Calculated properties

| Compound | Symmetry | System | Theory | Remark | Result |
|---|---|---|---|---|---|
| CsCl-type RuSi | Pm-3m | Sc substituting for Ru, 1 in 16 | HSE06 hybrid DFT | - | DOS within ~0.4 eV of E$_{F}$ 0.213 states/eV per atom |
| ScCoBN | P4/nmm | In substituting for Sc, 1 in 8 | DFT (PBEsol) | - | DOS within ~0.4 eV of E$_{F}$ 0.326 states/eV per atom |
| trigonal CoAuAgSn$_{2}$ | P3m1, trigonal | neutral gold monovacancy, 30 atoms per supercell | DFT (PBEsol) | - | DOS within ~0.4 eV of E$_{F}$ 0.484 states/eV per atom; maximum site-projected spin moment 0.000 μB |
| NbMoSi | Pnma | - | DFT (PBEsol) | - | DOS within ~0.4 eV of E$_{F}$ 0.675 states/eV per atom; Hill-averaged shear modulus G$_{H}$ 101.9 GPa; Young's modulus E in the Hill approximation 266.1 GPa; Poisson's ratio (Voigt–Reuss–Hill average) 0.306; v$_{L}$ (polycrystal) 6.796 km/s; transverse acoustic velocity v$_{T}$ in polycrystalline form 3.593 km/s |
| GdNiO3 | R-3c | N substituting for O, 16.7% N | DFT (PBEsol) | - | DOS within ~0.4 eV of E$_{F}$ 0.460 states/eV per atom; DOS spin polarization near E$_{F}$ 11.83 %; maximum site-projected spin moment 6.843 μB |
| orthorhombic La$_{2}$Pd$_{4}$GaAl$_{3}$ | C222, orthorhombic | lanthanum-site zirconium, substitution level 1/6 | r2SCAN meta-GGA | doubtful: the cells may differ in a second way, such as a distortion that only some of them made, so their differences needn't come from the stated change | DOS within ~0.4 eV of E$_{F}$ 0.642 states/eV per atom |
| Mn2Fe2Co3Ni9 | Pmm2 | - | DFT (PBEsol) | - | DOS within ~0.4 eV of E$_{F}$ 1.042 states/eV per atom; DOS spin polarization near E$_{F}$ -7.23 %; maximum site-projected spin moment 2.776 μB |
| cubic ScPtNiSn | F$\bar{4}$3m, cubic | neutral antisite tin on the platinum sublattice, 32 atoms per supercell | r2SCAN+rVV10 | - | DOS within ~0.4 eV of E$_{F}$ 0.476 states/eV per atom |
| orthorhombic ordered V$_{3}$W$_{0.5}$Mo$_{0.5}$ | Amm2, orthorhombic | - | r2SCAN+rVV10 | - | DOS within ~0.4 eV of E$_{F}$ 1.233 states/eV per atom |
| rhombohedral VMn$_{3}$Se$_{6}$ | R3, rhombohedral | manganese-site titanium (site 2 of 3), substitution level 1/9 | r2SCAN meta-GGA | not the ground state | DOS within ~0.4 eV of E$_{F}$ 0.401 states/eV per atom; DOS spin polarization near E$_{F}$ 98.57 %; net spin magnetic moment per cell 39 μB; maximum site-projected spin moment 4.146 μB |
| B2 PdIn | - | - | AM05 | - | DOS within ~0.4 eV of E$_{F}$ 0.374 states/eV per atom |
| monoclinic Ta$_{3}$TiC$_{3}$Si | Cm, monoclinic | neutral antisite titanium on the tantalum sublattice (site 3 of 3), 24 atoms per supercell | r2SCAN meta-GGA | - | DOS within ~0.4 eV of E$_{F}$ 0.301 states/eV per atom |
| orthorhombic Ru$_{2}$PdNi$_{3}$GeSi$_{2}$ | Amm2, orthorhombic | - | r2SCAN meta-GGA | - | DOS within ~0.4 eV of E$_{F}$ 0.557 states/eV per atom; mixing enthalpy with respect to P$\bar{6}$2m Pd$_{3}$Ni$_{3}$GeSi$_{2}$ and P$\bar{6}$2m Ru$_{3}$Ni$_{3}$GeSi$_{2}$ 23.63 meV/atom |
| orthorhombic CrGe$_{2}$ | Pnma, orthorhombic | - | DFT-LDA | - | DOS within ~0.4 eV of E$_{F}$ 0.327 states/eV per atom |
| anti-CdI2-type Ti$_{2}$O | - | oxygen-site nitrogen, doped with 11.1% nitrogen | r2SCAN meta-GGA | doubtful: the average over energy may be far from the value at the Fermi level itself, and can even change the other way | DOS within ~0.4 eV of E$_{F}$ 0.362 states/eV per atom |
| tetragonal ZrPtIn$_{5}$ | P4/mmm, tetragonal | indium-site silver (11-fold site), substitution level 1/20 | r2SCAN+SOC | - | DOS within ~0.4 eV of E$_{F}$ 0.387 states/eV per atom |
| W3GeSi5 | Fmm2 | - | r2SCAN meta-GGA | - | DOS within ~0.4 eV of E$_{F}$ 0.115 states/eV per atom |
| triclinic Zr$_{3}$Ge | P1, triclinic | neutral zirconium monovacancy (4-fold site), 32 atoms per supercell | AM05 | - | DOS within ~0.4 eV of E$_{F}$ 1.038 states/eV per atom |
| monoclinic InAl$_{3}$N$_{3}$As | Pm, monoclinic | - | mTASK | - | DOS within ~0.4 eV of E$_{F}$ 0.026 states/eV per atom |
| tetragonal Ta$_{4}$N$_{5}$ | I4/m, tetragonal | nitrogen-site selenium (5-fold site), substitution level 1/20 | HSE06 hybrid DFT | - | DOS within ~0.4 eV of E$_{F}$ 0.141 states/eV per atom |
| hexagonal ordered Ta$_{0.5}$Nb$_{0.5}$Co$_{2}$ | P$\bar{6}$m2, hexagonal | neutral tantalum monovacancy, 36 atoms per supercell | r2SCAN meta-GGA | - | DOS within ~0.4 eV of E$_{F}$ 1.125 states/eV per atom; DOS spin polarization near E$_{F}$ -20.00 %; net spin magnetic moment per cell 41.29 μB; maximum site-projected spin moment 1.786 μB |
| W2Ru5Ir | I4/mmm | neutral Ru vacancy (next to 8 Ru and 4 W), 32-atom cell | HSE06 hybrid DFT | - | DOS within ~0.4 eV of E$_{F}$ 0.627 states/eV per atom |
| Sc2CoAl3 | P63/mmc | Ni substituting for Co, 16.7% Ni | DFT (PBEsol) | - | DOS within ~0.4 eV of E$_{F}$ 0.770 states/eV per atom |
| ZrTi4Fe5 | P4/mmm | - | DFT (PBEsol) | - | DOS within ~0.4 eV of E$_{F}$ 0.571 states/eV per atom |